{"formula": "defect complex V_O + 2 H near the heterointerface of an amorphous HfO₂ film on amorphous SiO₂", "case": "5.5 Å into the amorphous HfO2 from interface 1", "xc": "HSE", "remark": "one site in one model; this method missed its lab check", "transition level above valence band of amorphous HfO2 (+2/0) [eV]": 3.68}
{"formula": "defect complex V_O + 2 H near the heterointerface of an amorphous HfO₂ film on amorphous Al₂O₃", "case": "0.1 Å into the amorphous Al2O3 from interface 1", "xc": "HISS", "remark": "one site in one model; one charge is only metastable; the passivant doesn't stay bonded at the defect; the defect moves or rebonds away from this site; a nearby site is lower; a lower state of another sort isn't counted; its depth differs with its charge; the same calculation in HSE06 missed its lab check", "transition level above valence band of amorphous HfO2 (+4/+3) [eV]": 6.62}
{"formula": "N-on-O substitutional defect near the amorphous HfO₂/amorphous InGa₃Zn₂O₈ heterointerface", "case": "1.1 Å into the amorphous HfO2 from interface 1, at a site bonded to 3 Hf", "xc": "HSE", "remark": "one site in one model; includes a wider rearrangement of the stack; not converged with the cell's size; this method missed its lab check", "transition level above valence band of amorphous HfO2 (+4/-1) [eV]": 1.96, "transition level below conduction band of amorphous HfO2 (+4/-1) [eV]": 3.60}